Calculated properties

r²SCAN+rVV10 gives CuCrAs2S6 in P-31c a B0 of 37 GPa.